{"formula": "Ti5SiMo2Ru4", "sg": "No. 139", "xc": "DFT (PBEsol)", "density of electronic states g(E) within roughly 0.4 eV on either side of the Fermi level [states/eV per atom]": 0.645, "Voigt–Reuss–Hill shear modulus [GPa]": 96.20, "aggregate Young's modulus Y (VRH) [GPa]": 252.5, "highest zone-center phonon frequency of the computed cell [1/cm]": 373.8, "excess enthalpy over a mechanical mixture of P4/mmm Ti3MoRu2 and P4/mmm Si3MoRu2 [meV per atom]": -35.46, "Poisson's ratio (Hill)": 0.312}
{"formula": "BiZnAsO", "sg": "R-3m", "xc": "hybrid DFT (HSE06)", "me* [m0]": 0.19}
{"formula": "Al7N2P5", "sg": "No. 160", "xc": "r2SCAN+D4", "calculated direct gap Eg,dir [eV]": 0.686}
{"formula": "Nb2Au", "sg": "I4/mcm", "xc": "PET-OMat-S (machine-learned potential)", "frequency of the lowest Γ-point optical mode (negative values denote imaginary frequencies) [1/cm]": 43.35}